Computed values

Within r2SCAN+rVV10, a surface Si atom (bonded to 3 O, and to C of the adsorbate; 3.5 Å below the adsorbate-free surface's top heavy atom) beside reacted AlEt3 (split into C4H10Al (on O) and C2H5 (on Si)) on amorphous SiO₂ surface with OH at an areal density of 4.1 nm⁻² (0.69 nm⁻² coverage) (remark: one small patch, and a learned potential made the glass; the surface is metastable, as it has a lower form; other products may be lower) is found to have a smallest bonded Si–O distance of 1.62 Å, a longest Si–O bond length of 1.64 Å and a Si(surface)-C(adsorbate) bond distance of 1.85 Å.